Simulation summary

C16H13FO3S (space group P-1) by r²SCAN+rVV10 → electron effective mass m* 10.00 mₑ
C5H7Cl2N5O (space group Pnma) by r²SCAN+rVV10 → electron effective mass m* 3.10 mₑ
CsKSe (space group Pnma) by r²SCAN+rVV10 → electron effective mass m* 0.29 mₑ
C₆H₆BBrO₂ (space group P1̄, No. 2) by r²SCAN+rVV10 → electron effective mass m* 4.90 mₑ
C₂₆H₁₆N₄O₄ (space group P1̄, No. 2) by r²SCAN+rVV10 → electron effective mass m* 2.80 mₑ
NaLi₂AsSe₄ (space group I4̄2m, No. 121) by r²SCAN+rVV10 → electron effective mass m* 0.51 mₑ
C₁₃H₉CoNO₅ (space group Imma, No. 74) by r²SCAN+rVV10 → electron effective mass m* 43.00 mₑ
NH₄B₃H₈ (space group Cmcm, No. 63) by r²SCAN+rVV10 → electron effective mass m* 0.91 mₑ